First-principles data

We ran r²SCAN on Ba2LuPO6 [Fm-3m] (+1.6% biaxial strain in the (001) plane) and found that its ΔE vs. the undeformed cell is 6.108 meV/atom and its half-trace of the in-plane stress tensor (compression negative) is 4.705 GPa.
We ran r²SCAN on MgIn2Se4 [I-42m] (under biaxial strain of -0.8% in the (110) plane) and found that its ΔE vs. the undeformed cell is 0.839 meV/atom and its half-trace of the in-plane stress tensor (compression negative) is -0.592 GPa.
We ran r2SCAN+D3(BJ) on Al2In2PAsSb2 [Fmm2] (+2% uniaxial deformation along [100], cell otherwise fixed) and found that its ΔE vs. the undeformed cell is 3.714 meV/atom and its applied uniaxial stress (σ > 0 for tension) is 2.120 GPa.
When Cu2InGaTe4 [I-42m] (under biaxial strain of +1.5% in the (001) plane) is calculated with PET-MAD-S 1.6 (machine-learned potential), the ΔE vs. the undeformed cell is 2.221 meV/atom and the half-trace of the in-plane stress tensor (compression negative) is 0.807 GPa.
We ran r²SCAN on CsAuZnSe2 [Cmme] (strained +3.38% in shear between [001] and [100]) and found that its ΔE vs. the undeformed cell is 1.427 meV/atom and its σ_shear is 0.462 GPa.
When Sr2AsBr [R-3m] (under biaxial strain of +1.2% in the (0001) plane) is calculated with PET-OMAD-S (machine-learned potential), the ΔE vs. the undeformed cell is 1.721 meV/atom and the half-trace of the in-plane stress tensor (compression negative) is 0.714 GPa.
When SrSb2SnO6 [R3] (+4.5% uniaxial deformation along [0001], cell otherwise fixed) is calculated with r²SCAN (remark: doubtful), the ΔE vs. the undeformed cell is 7.732 meV/atom and the applied uniaxial stress (σ > 0 for tension) is 2.945 GPa.
When In2Al2As3Sb [R3m] (+3% uniaxial deformation along [1-100], cell otherwise fixed) is calculated with GGA-PBEsol, the ΔE vs. the undeformed cell is 6.723 meV/atom and the applied uniaxial stress (σ > 0 for tension) is 2.692 GPa.
When TiRhAs [F-43m] (+2% uniaxial strain along [111]) is calculated with SCAN+rVV10, the ΔE vs. the undeformed cell is 3.561 meV/atom and the applied uniaxial stress (σ > 0 for tension) is 3.842 GPa.
When ordered Ga0.4Al0.6As [Cm] ([100] axis strained uniaxially by -2.4%) is calculated with r2SCAN+D4, the ΔE vs. the undeformed cell is 5.673 meV/atom and the applied uniaxial stress (σ > 0 for tension) is -3.353 GPa.
When Mg3ZnO4 [P-6m2] (-0.75% biaxial strain in the (0001) plane) is calculated with GGA-PBEsol, the ΔE vs. the undeformed cell is 1.211 meV/atom and the half-trace of the in-plane stress tensor (compression negative) is -1.962 GPa.
When TeSeO6 [R-3] ([0001] axis strained uniaxially by -1.2%) is calculated with rev-vdW-DF2, the ΔE vs. the undeformed cell is 0.930 meV/atom and the applied uniaxial stress (σ > 0 for tension) is -2.204 GPa.
When CsClF6 [R-3m] (+2% uniaxial strain along [11-20], other dimensions held) is calculated with SCAN+rVV10, the ΔE vs. the undeformed cell is -0.147 meV/atom and the applied uniaxial stress (σ > 0 for tension) is 0.551 GPa.
When CdHgSeTe [R3m] (under biaxial strain of +2% in the (0001) plane) is calculated with Stillinger-Weber (force field), the ΔE vs. the undeformed cell is 6.348 meV/atom and the half-trace of the in-plane stress tensor (compression negative) is 1.622 GPa.
We ran GGA-PBEsol on LaInO3 [P6_3/mmc] (under biaxial strain of +1.2% in the (0001) plane) and found that its ΔE vs. the undeformed cell is 2.376 meV/atom and its half-trace of the in-plane stress tensor (compression negative) is 2.158 GPa.
When Sn2CGe [P6_3mc] ((10-10) in-plane biaxial strain of -3.6%, no out-of-plane cell relaxation) is calculated with PET-OMat-S (machine-learned potential), the ΔE vs. the undeformed cell is 30.58 meV/atom and the half-trace of the in-plane stress tensor (compression negative) is -6.542 GPa.
We ran r²SCAN on Cu2ZnSiS2Se2 [Fmm2] (-2% biaxial strain in the (001) plane) and found that its ΔE vs. the undeformed cell is 5.019 meV/atom and its half-trace of the in-plane stress tensor (compression negative) is -2.108 GPa.
When Ag2O3 [Fdd2] ([001] axis strained uniaxially by +1.5%) is calculated with AM05, the ΔE vs. the undeformed cell is 0.141 meV/atom and the applied uniaxial stress (σ > 0 for tension) is 0.459 GPa.
When GaN (under biaxial strain of +3% in the (10-10) plane) is calculated with GAM, the ΔE vs. the undeformed cell is 21.18 meV/atom and the half-trace of the in-plane stress tensor (compression negative) is 9.156 GPa.
We ran GGA-PBEsol on ScInS2 [P6_3/mmc] ((0001) in-plane biaxial strain of -4.5%, no out-of-plane cell relaxation) and found that its ΔE vs. the undeformed cell is 38.08 meV/atom and its half-trace of the in-plane stress tensor (compression negative) is -6.826 GPa.
We ran PET-OMat-S+D3(BJ) (machine-learned potential) on CuSiO3 [Pmma] ([010] axis strained uniaxially by -3%) (remark: not the ground state) and found that its ΔE vs. the undeformed cell is 10.32 meV/atom and its applied uniaxial stress (σ > 0 for tension) is -9.580 GPa.
We ran MACE-MPA-0 (machine-learned potential) on AlSb [P6_3/mmc] (under biaxial strain of +1% in the (0001) plane) and found that its ΔE vs. the undeformed cell is 0.710 meV/atom and its half-trace of the in-plane stress tensor (compression negative) is 0.476 GPa.
When ordered Ga0.5Al0.5Sb [R3m] (under biaxial strain of +1.2% in the (0001) plane) is calculated with MS0, the ΔE vs. the undeformed cell is 3.304 meV/atom and the half-trace of the in-plane stress tensor (compression negative) is 1.411 GPa.
We ran GGA-PBEsol on brookite TiO2 ([001] axis strained uniaxially by +0.8%) and found that its ΔE vs. the undeformed cell is 0.439 meV/atom and its applied uniaxial stress (σ > 0 for tension) is 1.658 GPa.